When the (101) surface of YCu4Al2 [I4/mmm] (7.9 Å film) is calculated with r²SCAN, the E_surf is 1.60 J m-2.